1. SiO₂(101) (α-cristobalite, 4.9 single silanols/nm²), band of the Hf-H stretch of HfH bonded to two Cl and two O (one mode per cell) at the reacting site after the step O-HfCl3* + H2 → O-HfHCl2* + HCl (earlier: HfCl4 binds at O-H and loses Cl as HCl), 1.6 nm² supercell: HSE06-D3(BJ) (remark: not checked against measurements; the product may have lower forms) infrared intensity I⊥ (per cell, field perpendicular to the surface plane) 1.2 km/mol